First-principles data

HISS gives BaAg2Si2 in I4/mmm (under biaxial strain of +2% in the (110) plane) a wavenumber of the lowest-lying optical phonon at the Brillouin zone centre (negative if imaginary) of 65.49 cm-1.
GGA-PBEsol gives NaLiAgAs in F-43m an enthalpy of formation of -0.34 eV per atom.
MS-B86bl predicts that MnFeIrSn in Pmmm has a density of states within about 0.2 eV of the Fermi energy of 0.536 states/eV per atom, an average electron speed at the Fermi level of 3.784 10⁵ m/s, an electron spin polarization in an energy window around E_F of -42.13 % and a maximum spin magnetic moment on a single atom of 3.506 μB.
r2SCAN meta-GGA predicts that Li7TaO6 in R3 (-2.25% biaxial strain in the (11-20) plane) has a static relative permittivity of 11.5.